First-principles data

With HSE06, we obtain for tetragonal Sc5In4Ga (space group #123) a density of states within about 0.2 eV of the Fermi level of 0.545 states/eV per atom.

With PBEsol+DMFT, we obtain for Hf replacing Sc in cubic ScFe4Ga (space group #216) (sublattice concentration 1/4) a largest lasting moment of a d shell in the paramagnet of 1.444 μB and a largest instantaneous moment of a d shell of 2.200 μB.

Calculations on tetragonal Zr2MoCu (space group #123) with r²SCAN yield a lattice constant a of 3.371 Å, a lattice constant c of 6.342 Å, a density of 7.879 g/cm³, a mean distance to the nearest neighbour of 2.855 Å and a shortest distance between two atoms of 2.848 Å.

Calculations on a neutral Ru monovacancy in hexagonal Ba3LaRu2O9 (space group #194) (supercell of 30 atoms) with r2SCAN+rVV10 yield a net spin moment of the cell of 4 μB and a largest spin moment on one atom of 1.136 μB.

With PBEsol, we obtain for a (110)-oriented monoclinic Sn2GeSi2 surface (space group #12) (8.2 Å layer with hydrogen surface passivation) a surface energy relative to the bulk and H2 molecules of 0.333 J/m².

Calculations on a (10-10)-oriented trigonal Ta2W surface (space group #164) (7.9 Å thick layer) with r²SCAN yield a surface energy of 3.29 J/m².

With HSE06, we obtain for tetragonal Hf5Fe4Ga (space group #123) a magnetic moment of 0.14 μB per atom.

With optPBE-vdW, we obtain for Zr replacing Hf (14-fold site) in cubic Hf4O (space group #221) (sublattice concentration 1/32) (remark: doubtful: it includes the strain energy of another functional's geometry) a substitution energy of -0.09 eV.

With r²SCAN, we obtain for a (110)-oriented tetragonal Hf2Zr3N5 surface (space group #139) (9.1 Å thick layer) a surface energy of 1.67 J/m².

With PBEsol, we obtain for Mo3PtSe3STe4 (space group Cm) a volume of 22.4 Å³ per atom.

With r2SCAN+D3(BJ)-ATM, we obtain for a (10-11)-oriented trigonal CaIr2O6 surface (space group #162) (13.2 Å thick layer) (remark: doubtful) an ionization energy of 5.34 eV.

Calculations on cubic La3ScO (space group #221) with r2SCAN+SOC yield a density of states within about 0.4 eV of the Fermi level of 0.943 states/eV per atom.